First-principles data

formula & space group & theory & a-axis lattice constant [angstrom] & unit-cell parameter b [angstrom] & unit-cell edge length c [angstrom] & density [g/cm3] & mean distance to the closest neighbouring atom [angstrom] & conventional-cell β [deg] \\
\hline
BaHgPb intermetallic & C2/m & DFT (r2SCAN) & 12.22 & 5.328 & 8.548 & 9.027 & 3.208 & 133.9 \\